Simulation summary

Na₂LiRhCl₆ (R3, no. 146)
functional: HSE06 hybrid DFT
formation energy: -1.5 eV/atom

CaVZnF₆ (P312, no. 149), under biaxial strain of +1.2% in the (0001) plane
functional: DFT (PBEsol)
remark: without LO-TO splitting
highest zone-center phonon frequency: 436 cm-1